Crystal, Case, Functional, Remark, Result
bare tetragonal W2N(001) (β-Mo2N structure type), "MoO2Cl2 adsorbed on a full inhibitor layer of (dimethylamino)trimethylsilane (bound by SiMe3(NMe2) → SiC5H14N* + ½ H2; 2.0 per nm²), less one molecule per cell,, 1.46 nm² supercell", transition-state theory on rev-vdW-DF2//r2SCAN+rVV10, not checked against measurements; a better pose may have been missed; its electronic state is in doubt; the slab has a lower form; with estimated vibrations, "Arrhenius activation energy E_a,des for desorption of the intact molecule, T = 400 °C 5.08 eV; log10 of the molecular desorption rate constant in s⁻¹ at 250 °C -29.5; log10 of the molecular desorption rate constant in s⁻¹ at 400 °C -18.6; log10 of the molecular desorption rate constant in s⁻¹ at 550 °C -11.7"
"amorphous Si3N4 with 4.3 NH2 and 4.3 NH per nm², carrying the product of CoCp(CO)2 → Co(C5H5)(CO)* + CO", "reaction Co(C5H5)(CO)* + H2 → CoH(C5H5)(CO)* + H* (with that H on an atom that held the fragment), supercell area 1.16 nm², p_gas = 10 Pa", transition-state theory on HSE06-D3(BJ)//r2SCAN+rVV10, "not checked against measurements; a spin crossing wasn't calculated; from a constrained structure, not a true saddle; its edge-sharing tetrahedra may be unusually reactive; its electronic state is in doubt; one patch of a glass that a learned potential made; other bonds change too; the path runs on past a lower product; the precursor's own reaction is doubtful; the product can fall back, so it assumes a further step that takes 1 s; the slab has a lower form; with estimated vibrations", "log10 of the site-normalised net rate (s⁻¹) at 150 °C, parallel reactions not considered -13.6; log10 of the site-normalised net rate (s⁻¹) at 250 °C, parallel reactions not considered -13.0; log10 of the site-normalised net rate (s⁻¹) at 350 °C, parallel reactions not considered -12.6; log10 of the site-normalised net rate (s⁻¹) at 450 °C, parallel reactions not considered -12.3"
bare (100) face of TiN, "reaction CoCp2 → C10H9Co* + H* (by C-H scission, with the H going to the surface's N; CoCp2 = bis(cyclopentadienyl)cobalt), supercell area 1.16 nm², p_gas = 10 Pa", transition-state theory on optB88-vdW//r2SCAN+rVV10, "r2SCAN+rVV10 missed its lab check on sticking probabilities; the product can fall back, so it assumes a further step that takes 1 s; with estimated vibrations", "log10 of the site-normalised net rate (s⁻¹) at 150 °C, parallel reactions not considered -14.3; log10 of the site-normalised net rate (s⁻¹) at 250 °C, parallel reactions not considered -14.1; log10 of the site-normalised net rate (s⁻¹) at 350 °C, parallel reactions not considered -14.0; log10 of the site-normalised net rate (s⁻¹) at 450 °C, parallel reactions not considered -13.9"
clean copper (111) surface, "MoO2Cl2 adsorbed on a full inhibitor layer of acetic acid (bound by AcOH → C2H3O2* + ½ H2; 6.7 per nm²), less one molecule per cell,, 1.48 nm² supercell", transition-state theory on rev-vdW-DF2//r2SCAN+rVV10, "not checked against measurements; a small barrier may precede the bound state; the inhibitors move aside, over an unknown barrier; with estimated vibrations", "Arrhenius activation energy E_a,des for desorption of the intact molecule, T = 400 °C 0.86 eV; log10 of the molecular desorption rate constant in s⁻¹ at 250 °C 9.1; log10 of the molecular desorption rate constant in s⁻¹ at 400 °C 11.0; log10 of the molecular desorption rate constant in s⁻¹ at 550 °C 12.1"
a-HfO2 with a surface OH coverage of 6.7 per nm², "reaction O-[C6H11]* + MoO2Cl2 → O-MoOCl2(O[C6H11])* at a full inhibitor layer of 3-hexyne (bound by hexyne + H* → C6H11*; 2.5 per nm²), less one molecule per cell,, supercell area 1.19 nm², p_gas = 10 Pa", transition-state theory on rev-vdW-DF2//r2SCAN+rVV10, "not checked against measurements; from a constrained structure, not a true saddle; one patch of a glass that a learned potential made; the product can fall back, so it assumes a further step that takes 1 s; with estimated vibrations", "log10 of the site-normalised net rate (s⁻¹) at 250 °C, parallel reactions not considered -8.5; log10 of the site-normalised net rate (s⁻¹) at 400 °C, parallel reactions not considered -9.5; log10 of the site-normalised net rate (s⁻¹) at 550 °C, parallel reactions not considered -10.3"
bare (110) face of NiAl, "MoO2Cl2 adsorbed on a full inhibitor layer of butanethiol (bound by BuSH → C4H9S* + ½ H2; 6.5 per nm²), less one molecule per cell,, 0.92 nm² supercell", rev-vdW-DF2//r2SCAN+rVV10, "not checked against measurements; it binds more strongly between the inhibitors; the adsorbed precursor is ionized, so this holds only at about one per cell; the reference layer relaxed to a lower form", molecular adsorption energy (negative if bound) -0.75 eV
"Cp2MoH2-exposed amorphous Ta2O5 (4.7 OH·nm⁻²) carrying O-MoH(C5H5)2* from reaction with O-H*, with H2 released", "reaction MoH(C5H5)2* + H2 → MoH2(C5H5)* + CpH, supercell area 1.27 nm², p_gas = 10 Pa", transition-state theory on r2SCAN+rVV10, not checked against measurements; one patch of a glass that a learned potential made; the precursor's own reaction is doubtful; the slab has a lower form, "log10 of the site-normalised net rate (s⁻¹) at 150 °C, parallel reactions not considered -20.5; log10 of the site-normalised net rate (s⁻¹) at 250 °C, parallel reactions not considered -16.1; log10 of the site-normalised net rate (s⁻¹) at 350 °C, parallel reactions not considered -13.1; log10 of the site-normalised net rate (s⁻¹) at 450 °C, parallel reactions not considered -10.9"
"bare WC(0001), ending in W", "tetrakis(dimethylamido)hafnium adsorbed on a full inhibitor layer of (dimethylamino)trimethylsilane (bound by SiMe3(NMe2) → SiC4H12N* + CH3*; 1.1 per nm²), 0.88 nm² cell", transition-state theory on rev-vdW-DF2//r2SCAN+rVV10, not checked against measurements; with estimated vibrations, "Arrhenius activation energy E_a,des for desorption of the intact molecule, T = 250 °C 0.77 eV; log10 of the molecular desorption rate constant in s⁻¹ at 150 °C 9.9; log10 of the molecular desorption rate constant in s⁻¹ at 250 °C 11.7; log10 of the molecular desorption rate constant in s⁻¹ at 350 °C 12.8"